Hf3Te (I-4), (110) face, 7.9 Å film by MS1 -> vacuum work function 3.81 eV
TiTaMo4 (Cmmm), (010) face, 14.3 Å film by HSE06 -> vacuum work function 3.94 eV